{"formula": "TlVO3", "sg": "No. 57", "xc": "DFT-HSE06", "electronic contribution to the dielectric constant": 3.78, "lowest zone-center optical phonon frequency [cm^-1]": 11, "ω_max(Γ) with LO–TO splitting [cm^-1]": 1020}
{"formula": "Mg2CrO4", "sg": "Fd-3m", "xc": "r²SCAN+U", "calculated energy band gap [eV]": 1.88}
{"formula": "ZnSc3N2", "sg": "No. 194", "xc": "r²SCAN, with independent particles", "thin-film extinction coefficient (k) at λ = 365 nm": 1.39, "Re(ñ) of the film at 365 nm": 2.28}
{"formula": "Sr2Hf7O16", "sg": "No. 148", "xc": "DFT-r2SCAN", "average volume per atom [Å3/atom]": 12.5}
{"formula": "Cd3Te2S", "sg": "No. 156", "xc": "phonons at Γ and the response to a field (r²SCAN)", "static dielectric constant used in AMSET": 10.9, "effective polar-mode energy Epo [meV]": 24}
{"formula": "BaZnO2", "sg": "No. 152", "xc": "G₀W₀@r²SCAN (with r²SCAN's spin-orbit coupling added)", "calculated minimum direct band gap (G0W0+SOC) [eV]": 4.40}
{"formula": "AgPS", "sg": "No. 62", "xc": "an optimally tuned hybrid (PBE-based)", "tuned short-range exact-exchange mixing parameter [%]": 25.7, "spread of the Wannier function used for tuning [Å²]": 2.28}
{"formula": "LiCoSbO4", "sg": "No. 74", "xc": "r²SCAN+U+rVV10", "density [g cm⁻³]": 5.27, "decomposition energy ΔEd (compound minus competing phases) [meV atom⁻¹]": 15}
{"formula": "chalcopyrite AgAlTe2", "xc": "perturbation theory (r²SCAN)", "electronic relative permittivity εel provided to AMSET": 7.6}
{"formula": "AgZn2InTe4", "sg": "No. 121", "xc": "PBEsol, with HSE06's band energies", "acoustic-phonon resistivity share ρac/ρ for electrons (nearest 5%) [%]": 5, "electron transport relaxation time τe [fs]": 140, "μn from full matrix elements, maximum over axes [cm² V⁻¹ s⁻¹]": 2300, "thermopower magnitude at an electron density of 10¹⁸ cm⁻³ from the same model [uV/K]": 200, "n-type density-of-states effective mass from HSE06 bands [mₑ]": 0.10, "basal-plane electron mobility (tetragonal, trigonal or hexagonal crystal) [cm² V⁻¹ s⁻¹]": 2300}
{"formula": "Mg2SnSiP4", "sg": "No. 82", "xc": "DD-RSH-CAM with spin-orbit coupling", "calculated bandgap difference (lowest direct − fundamental, DD-RSH-CAM) [eV]": 0.00}
{"formula": "Zr4In2N", "sg": "No. 141", "xc": "DFT-r2SCAN", "bulk modulus B [GPa]": 123}